Calculated properties

chalcopyrite cadmium tin diarsenide, Bi_Sn defect, 1 in 8 by DFT (LDA) → calculated energy of the lowest unoccupied state relative to the highest occupied state 0.000 eV
Ga3Al3As4Sb2 (space group #25), neutral Al_i defect, 24-atom cell by r²SCAN+rVV10 → calculated energy of the lowest unoccupied state relative to the highest occupied state 0.000 eV